DFT results

At the r²SCAN level, the C_Si–C_Si center in 3C-silicon carbide (3C polytype, charge +1, Cs symmetry, local vibrational mode: the 4th highest of 5, in a phonon gap) (remark: its lab check passed, but had no case like this) shows a harmonic wavenumber of 689 cm-1 and a harmonic wavenumber (¹³C in place of ¹²C at both of the defect's C) of 685 cm-1. At the PBEsol level, the band of the antisymmetric Ru-O stretch of O bonded to Hf and three Ru (2 modes per cell) at the reacting site after the step Hf(NMe2)4 → Hf(NMe2)3* + NMe2* on Ru(0001) covered by a quarter monolayer of hcp-hollow O in a (2×2) structure (1.0 nm² supercell) (remark: such values missed their lab check in r2SCAN+rVV10; the product may have lower forms) shows a harmonic wavenumber (intensity-weighted mean) of 365 cm-1. At the r2SCAN+rVV10 level, the band of the torsion of OH bonded to Si (one mode per cell) at the reacting site before the step O-H* + Si(nPr)(OMe)3 → O-Si(OMe)3* + C3H8 on a-SiO₂ surface at a coverage of 4.1 OH/nm² (1.5 nm² supercell) (remark: such values missed their lab check in r2SCAN+rVV10; one small patch, and a learned potential made the glass; less sure, as it couples to atoms that were held) shows a harmonic wavenumber of 504 cm-1 and a harmonic wavenumber with D in place of H of 365 cm-1. At the RPBE at r2SCAN's lattice level, the C_O–Ta_Hf center in ferroelectric orthorhombic hafnia (charge -3, at a 4-fold site of O, C1 symmetry, local vibrational mode: the only one, mainly a stretch of Ta-C) (remark: its lab check passed, but had no case like this) shows a harmonic wavenumber of 855 cm-1. At the rev-vdW-DF2 level, the band of the umbrella of CH3 bonded to Si (one mode per cell) at the reacting site after the step SiH3CH3(g) → SiH3* + CH3* (at the two atoms of one dimer (bare Si and bare Ge)) on Si(001)-(2×1) slab with the remaining surface sites passivated by hydrogen (2.4 nm² supercell) (remark: the product may have lower forms) shows a harmonic wavenumber of 1223 cm-1. According to PBEsol, the band of the bend of OH bonded to two Zn (the higher in wavenumber of 2 such; one mode per cell) at the reacting site after the step O-H* + O-WF5* → (O)2WF4* + HF (earlier: WF6 binds at O-H and loses F as HF) on a-InGaZnO₄ surface at a coverage of 6.9 OH/nm² (1.2 nm² supercell) (remark: such values missed their lab check in r2SCAN+rVV10; one small patch, and a learned potential made the glass; the product may have lower forms) has a harmonic wavenumber of 951 cm-1. At the r2SCAN+rVV10 level, the band of the Hf-O stretch of OH bonded to Hf and In (mixed with the In-O stretch of OH bonded to Hf and In; one mode per cell) at the reacting site after the step O-H* + HfCl4 → O-HfCl3* + HCl on hydroxylated cubic bixbyite In₂O₃(111) at a bridging OH coverage of 3.4 per nm² (1.8 nm² supercell) (remark: such values missed their lab check in r2SCAN+rVV10; the product may have lower forms) shows a harmonic wavenumber of 426 cm-1 and a harmonic wavenumber with D in place of H of 402 cm-1. According to r2SCAN+rVV10, the band of the symmetric Si-C stretch of CH3 bonded to Si (one mode per cell) at the reacting site after the step SiMe3(NMe2) → SiMe3* + NMe2* on bare GaN(10-10) (1.0 nm² cell) (remark: the product may have lower forms) has a harmonic wavenumber of 619 cm-1 and a harmonic wavenumber with D in place of H of 550 cm-1. According to r2SCAN+rVV10, the band of the antisymmetric Mo-O stretch of O bonded to two Al and Mo (mixed with the skeletal bend at Al bonded to six O; one mode per cell) at the reacting site before the step O-H* + (O)2MoF4* → (O)3MoF3* + HF (earlier: MoF6 binds at O-H and loses F as HF, then the grafted group loses F as HF to another O-H) on α-Al₂O₃(0001) (hydroxylated, bridging OH: 15.3 nm⁻²) (1.4 nm² supercell) (remark: such values missed their lab check in r2SCAN+rVV10; less sure, as it couples to atoms that were held) has a harmonic wavenumber of 741 cm-1. According to r2SCAN+rVV10, the band of the Ge-S stretch of S bonded to Ge and Mo (one mode per cell) at the reacting site after the step S-H* + MoO2Cl2 → S-MoO2Cl* + HCl on SH/H-terminated Ge(100)-(2×1) (one of each per dimer, all SH on the same side of the dimer row) (1.3 nm² supercell) (remark: the product may have lower forms) has a harmonic wavenumber of 326 cm-1 and a harmonic wavenumber with D in place of H of 326 cm-1. At the r²SCAN level, the Ta_Zr–Hᵢ center in monoclinic zirconium dioxide (charge -1, C1 symmetry, local vibrational mode: the highest of 3, mainly a stretch of Ta-H) shows a harmonic wavenumber of 1731 cm-1 and a harmonic wavenumber (D in place of the defect's H) of 1232 cm-1. According to PBEsol, the band of the antisymmetric C-H stretch of CH2 bonded to C and N (mixed with the C-H stretch of CH3 bonded to N; 2 modes per cell) at the reacting site after the step N-Hf(NH2)(NEtMe)2* + NH3 → N-Hf(NH2)2(NEtMe)* + HNEtMe (earlier: Hf(NEtMe)4 binds at N-H and loses NEtMe as HNEtMe, then NH3 replaces the grafted group's NEtMe with NH2, releasing HNEtMe) on (0001)-oriented β-Si₃N₄ with 6.0 NH₂ and 6.0 NH surface species per nm² (1.5 nm² supercell) (remark: such values missed their lab check in r2SCAN+rVV10; the product may have lower forms) has a harmonic wavenumber (intensity-weighted mean) of 2822 cm-1.